Task: estimate the r2SCAN ΔSCF on r2SCAN+rVV10 geometries result for a Hf atom (in Cl2Hf; bonded to 2 Cl, and to 4 O of the surface) of the adsorbed product of the step O-H* + O-HfCl3* → (O)2HfCl2* + HCl (earlier: HfCl4 binds at O-H and loses Cl as HCl) on amorphous HfO2 with a surface OH density of 6.7 nm⁻² (coverage = 0.84/nm2) (remark: its lab check passed, but had no case like this; one small patch, and a learned potential made the glass; its calibration, in a metal, may not carry over; the product may have lower forms; less sure for a transition metal in a compound).
Answer: Hf 4f7/2 binding energy (referenced to the vacuum level of the adsorbate-free surface, calibrated to one measured line) 21.02 eV